Hg2SeTe (P3m1)
functional: PET-OMat-S (machine-learned potential)
elastic constant C44: 11.55 GPa
Poisson's ratio (Hill average): 0.336
longitudinal speed of sound in a polycrystal: 2.671 km/s
transverse speed of sound in a polycrystal: 1.329 km/s
elastic Debye temperature: 137.1 K

trigonal InGa3Al2N6 (P3m1, trigonal)
functional: PET-OMAD-S (machine-learned potential)
elastic constant C44: 78.17 GPa

trigonal CdHgZn2Se4 (P3m1, trigonal)
functional: PET-OMAD-S (machine-learned potential)
elastic constant C44: 17.12 GPa

hexagonal InAlO3 (P63/mmc, hexagonal)
functional: MACE-MPA-0 (machine-learned potential)
elastic constant C44: 115.3 GPa
Poisson's ratio (Hill average): 0.290
longitudinal speed of sound in a polycrystal: 7.257 km/s
transverse speed of sound in a polycrystal: 3.949 km/s
elastic Debye temperature: 585.7 K